DFT results

* neodymium gallium borate [R32, rhombohedral]: r2SCAN meta-GGA refractive indices for light polarised (across c) 1.862, refractive indices for light polarised (along c) 1.779
* bismuth magnesium titanate [R3, rhombohedral]: r2SCAN meta-GGA refractive indices for light polarised (across c) 2.437, refractive indices for light polarised (along c) 2.329
* BaCa₃(CO₃)₄ [R32, rhombohedral]: r2SCAN meta-GGA refractive indices for light polarised (across c) 1.669, refractive indices for light polarised (along c) 1.507
* Ga2TeSe2 [Cc]: r2SCAN and r2SCAN+rVV10 refractive indices for light polarised (at θ = 72° from z and φ = 0° from x) 2.685, refractive indices for light polarised (along b) 2.695, refractive indices for light polarised (at θ = 18° from z and φ = 180° from x) 2.780
* Sr₂ZnAs₂ [Cmc2₁, orthorhombic]: r2SCAN and r2SCAN+rVV10 refractive indices for light polarised (along a) 3.035, refractive indices for light polarised (along b) 2.967, refractive indices for light polarised (along c) 3.025
* LaAlWO₆ [P312, trigonal]: r2SCAN meta-GGA refractive indices for light polarised (across c) 2.048, refractive indices for light polarised (along c) 2.009
* K₃Nb₃O₆(BO₃)₂ [P31m, trigonal]: r2SCAN meta-GGA refractive indices for light polarised (across c) 2.027, refractive indices for light polarised (along c) 2.004
* La2ZnTi2O8 [P-4m2]: r2SCAN meta-GGA refractive indices for light polarised (across c) 2.204, refractive indices for light polarised (along c) 2.166